PET-OMat-S+D3(BJ) (machine-learned potential) predicts that AuInCl4 (R-3m) has an elastic constant C11 of 18.56 GPa, an elastic constant C12 of 28.43 GPa, an elastic constant C13 of 12.91 GPa, an elastic constant C33 of 21.42 GPa and an elastic constant C44 of 10.64 GPa.
r2SCAN+rVV10 predicts that A15 niobium-germanium (remark: doubtful: it includes the strain energy of another functional's geometry) has an energy of formation of -0.3 eV/atom.
DFT (r2SCAN) gives cubic hafnium oxide (Fm-3m) a hole mass (harmonic mean over directions) of 0.716 m_e.
DFT-PBE gives CrFe3O6 (R3) (-2% biaxial strain in the (0001) plane) a largest spin moment on one atom of 3.408 μB, an energy relative to the unstrained cell of 8.569 meV/atom and a mean in-plane stress, positive in tension of -6.766 GPa.